Computed values

| compound | case | functional | remark | Ga 1s BE shift (initial state only) vs. mean Ga BE of the defect-free film [eV] | initial-state Ga 1s core-level binding energy shift relative to the same atom in the defect-free structure [eV] |
|---|---|---|---|---|---|
| non-crystalline InGaZnO₄ formed by cooling at 3 kelvin per picosecond | Ga atom (bonded to 5 O; 3.33 Å from the defect) at an O vacancy holding one H (charge +1; as H on metal; the missing O was bonded to 2 In, 1 Ga and 1 Zn; nearest metals Ga at 1.6 Å, Zn at 2.0 Å, In at 2.2 Å, In at 2.6 Å and Zn at 3.3 Å) | r2SCAN | not checked against measurements; a learned potential made the glass; without the cell's charged background, about 0.2 eV higher per unit of positive charge; with the core hole its sign may differ | 0.42 | 0.12 |
| am-Ga₂O₃ | Ga atom (bonded to 4 O; 3.80 Å from the defect) at an O vacancy holding two H (charge +2; as one H on metal and a hydroxyl; the missing O was bonded to 3 Ga; nearest metals Ga at 1.8 Å, Ga at 1.9 Å, Ga at 2.2 Å, Ga at 2.8 Å and Ga at 2.9 Å) | r2SCAN | not checked against measurements; a learned potential made the glass; without the cell's charged background, about 0.2 eV higher per unit of positive charge; with the core hole its sign may differ | 0.11 | 0.01 |
| amorphous In-Ga-Zn oxide (In:Ga:Zn = 1:3:2) | Ga atom (bonded to 4 O; 2.51 Å from the defect) at interstitial H (charge -1; as a hydroxyl; nearest metals Ga at 2.5 Å, Zn at 2.5 Å, Ga at 2.6 Å, In at 3.0 Å and Zn at 3.4 Å) | r2SCAN | not checked against measurements; a learned potential made the glass; metals trap two of the electrons, and in HSE06 such forms are almost never as stable as charge +1; without the cell's charged background, about 0.2 eV higher per unit of positive charge; with the core hole its sign may differ | 0.45 | -0.01 |